When pyrite platinum pernitride is calculated with HISS, the calculated band gap is 3.55 eV.